Simulation summary

formula; system; functional; remark; energy with the rutile phase taken as zero [meV per formula unit]
erbium-doped TiO2 anatase with interstitial hydrogen (1 Er in place of Ti and 1 H_int in 8 formula units); energetically preferred among sampled configurations, mechanically free; DFT (PBEsol); "the same calculation in r2SCAN+rVV10 missed its lab check; these methods wrongly put other TiO2 phases below rutile"; -42.2
anatase TiO2; stress-free; DFT (PBEsol); "the same calculation in r2SCAN+rVV10 missed its lab check; these methods wrongly put other TiO2 phases below rutile"; -62.8